Simulation summary

Fe2 S4 Zn1 in No. 227 | PET-OMat-S (machine-learned potential) | mean atomic volume 16 Å³ per atom
Pb6 S5 Se1 in No. 164, under biaxial strain of +1.2% in the (0001) plane | DFT-PBE | strain energy 1.853 meV atom⁻¹ | half-trace of the in-plane stress tensor (compression negative) 0.920 GPa
In1 N3 Sc1 Y1 in No. 107 | DFT-PBEsol (remark: without LO-TO splitting) | highest phonon wavenumber at q = 0 (without LO–TO splitting) 576 cm-1
Ba2 O6 Sn1 Ti1 in No. 38, uniaxial [001] strain of +1.5%, laterally clamped | DFT-PBE | calculated bandgap energy 2.2 eV
ordered W0.75Mo0.25Se2 in No. 25, -1.5% uniaxial strain parallel to [010] | HSE06@PBE | calculated Eg^dir 1.464 eV
ZrPtSi2 in Pmma | PET-OMat-S (machine-learned potential) | Debye characteristic temperature from elastic data 336.2 K
ordered BaZr0.5Ti0.5O3 in No. 225, under biaxial strain of +0.5% in the (001) plane | DFT-PBEsol | strain energy 0.620 meV atom⁻¹ | half-trace of the in-plane stress tensor (compression negative) 1.746 GPa
Ca1 F6 Pd1 in No. 148, under biaxial strain of -2% in the (0001) plane | MACE-MPA-0 (machine-learned potential) | strain energy 1.231 meV atom⁻¹ | half-trace of the in-plane stress tensor (compression negative) -0.587 GPa
H1 In1 O2 in No. 31 | DFT-PBEsol (remark: doubtful) | orientationally averaged effective hole mass (harmonic average) 1.788 m_e
ordered HfGe0.5Si0.5O4 in No. 44 | DFT-r2SCAN | conduction-band effective mass 0.45 m_e
Br8 Sb1 V1 in No. 3, under biaxial strain of -4.5% in the (010) plane, other dimensions fixed | PBE+D3(BJ) | avg. NN distance rNN 2.470 Å | smallest first-neighbour distance of vanadium 2.312 Å | maximum distance from V to its first-shell neighbors 2.598 Å
Ba3 O9 Ti2 Zr1 in No. 65, under biaxial strain of -0.8% in the (001) plane | PET-OMat-S+D3(BJ) (machine-learned potential) | mean atomic volume 13 Å³ per atom